Computed values

Q: What does r2SCAN+D3(BJ) give for a freestanding sheet of Mo$_{3}$S$_{3}$SeTe$_{2}$ (space group Cm) (1-layer) (remark: doubtful)?
A: The ionization potential is 5.02 eV.

Q: What does vdW-DF-cx give for the (0 1 0) surface of Hf$_{3}$PTe$_{3}$ (space group P2$_{1}$/m) (thickness t = 7.6 Å) (remark: doubtful)?
A: The work function is 4.04 eV.

Task: estimate the r2SCAN meta-GGA result for Y$_{3}$Pt$_{4}$Ge$_{4}$ (space group C2/m).
Answer: density of states within about 0.4 eV of the Fermi level 0.364 states/eV per atom

Q: What does DFT (PBEsol) give for a copper substitutional on nickel in Fe$_{2}$IrCo$_{2}$NiGa$_{2}$ (space group P$\bar{4}$m2) (1 of 4 replaced)?
A: The density of states within about 0.4 eV of the Fermi level is 0.785 states/eV per atom, the spin polarisation near the Fermi level is -50.44 % and the largest spin moment on one atom is 2.843 μB.

Task: estimate the r2SCAN meta-GGA result for NaLi$_{3}$H$_{12}$Si$_{8}$O$_{24}$ (space group P1).
Answer: mean electronic relative permittivity 2.344 and long-wavelength refractive index (mean over directions) 1.531

Task: estimate the HSE03 result for Sr$_{2}$Ir$_{2}$GaGe (space group P4mm).
Answer: density of states within about 0.4 eV of the Fermi level 0.433 states/eV per atom

Q: What does SevenNet-0 (machine-learned potential) give for the (0 0 1) surface of Zr$_{3}$Al$_{2}$O (space group P4$_{1}$32) (thickness t = 3.7 Å)?
A: The surface energy is 1.63 J/m².

Q: What does r2SCAN+rVV10 give for a niobium substitutional on hafnium (5-fold site) in Hf$_{3}$S$_{4}$Te$_{2}$ (space group C2/m) (1 of 9 replaced) (remark: doubtful: it includes the strain energy of another functional's geometry)?
A: The substitution energy is 2.45 eV.

Q: What does HSE06 hybrid DFT give for the (100) surface of Ta7Nb (space group I4/mmm) (11.6 Å film) (remark: doubtful: it includes the strain energy of another functional's geometry)?
A: The surface energy is 2.56 J/m².

Q: What does DFT-LDA give for a neutral manganese monovacancy in MnNi$_{2}$Al$_{4}$ (space group R$\bar{3}$m) (pure-element reservoirs, 28-atom supercell) (remark: doubtful: it includes the strain energy of another functional's geometry)?
A: The defect formation energy is 0.10 eV.

Q: What does r2SCAN meta-GGA give for the (110) surface of NbV4Mn5 (space group P4/mmm) (4.1 Å film) (remark: doubtful)?
A: The work function is 4.54 eV.

Q: What does HSE06 hybrid DFT give for TaIrCoAl (space group P4mm)?
A: The density of states within about 0.4 eV of the Fermi level is 0.436 states/eV per atom.

Task: estimate the optB88-vdW result for Ca$_{4}$As$_{7}$P (space group Cm).
Answer: volume 23.2 Å³ per atom

Task: estimate the r2SCAN meta-GGA result for the (1 0 0) surface of Zr$_{8}$Au (space group I4/mmm) (thickness t = 9.6 Å).
Answer: density of states within about 0.2 eV of the Fermi level 1.224 states/eV per atom

Q: What does DFT (PBEsol) give for Ba$_{2}$Ag$_{3}$ZnAl$_{4}$ (space group P$\bar{4}$m2)?
A: The density of states within about 0.4 eV of the Fermi level is 0.605 states/eV per atom.

Task: estimate the r2SCAN+SOC result for Mo$_{2}$Ru$_{2}$CN (space group Pm).
Answer: density of states within about 0.4 eV of the Fermi level 0.577 states/eV per atom

Task: estimate the r2SCAN meta-GGA result for Rh$_{3}$CoRu$_{3}$Ti (space group Pmm2) (remark: doubtful: it includes the strain energy of another functional's geometry).
Answer: energy of formation -0.10 eV per atom

Q: What does HSE06 hybrid DFT give for the (0 1 0) surface of BaAsF (space group C2/m) (thickness t = 8.9 Å)?
A: The computed smallest direct gap is 0.759 eV.

Q: What does r2SCAN+D3(BJ) give for the (10-11) surface of Ti2N (space group P-31m) (6.5 Å film)?
A: The density of states within about 0.2 eV of the Fermi level is 0.781 states/eV per atom.

Q: What does DFT (PBEsol) give for Hf$_{3}$Zr$_{3}$CN$_{5}$ (space group P3m1)?
A: The density of states within about 0.4 eV of the Fermi level is 0.279 states/eV per atom.

Task: estimate the optB88-vdW result for the (0 0 1) surface of ZrMoSi (space group Pnma) (thickness t = 8.2 Å) (remark: doubtful: it includes the strain energy of another functional's geometry).
Answer: surface energy 2.51 J/m²

Task: estimate the DFT (PBEsol) result for RbTl$_{2}$NbSe$_{4}$ (space group I$\bar{4}$2m).
Answer: onset of strong absorption (10 per μm) 2.263 eV, reflectance at 589 nm 33.84 %, refractive index at 589 nm 3.771, extinction coefficient at 589 nm 0.193, refractive index at 193 nm 1.087 and extinction coefficient at 193 nm 1.712

Q: What does PBEsol+SOC give for an iridium substitutional on magnesium in wurtzite MgTe (6.25% Ir substitution)?
A: The net spin moment of the cell is 2.918 μB, the largest spin moment on one atom is 1.456 μB and the largest orbital moment on one atom, in size is 0.599 μB.

Q: What does rMS-RPBEl give for HfZrCr4 (space group F-43m)?
A: The density of states within about 0.4 eV of the Fermi level is 0.792 states/eV per atom.